Computed values

When a vanadium dopant on a boron site in zinc-blende boron nitride (charge +1, spin 1/2, about D2d symmetry, nucleus: B with 4 N at 1.54 to 1.57 Å, 2.62 Å from the atom with the most spin, mean of 4 alike) is calculated with PBEsol on HSE06 geometries (remark: not a gapped ground state in this method), the a_iso(¹¹B) is 2.51 MHz, the ¹¹B anisotropic hyperfine constant b (A∥ = a + 2b) is 1.28 MHz, the ¹¹B quadrupolar coupling constant CQ is 0.55 MHz and the site spin magnetisation (Voronoi-cell integration) is 0.002 electrons.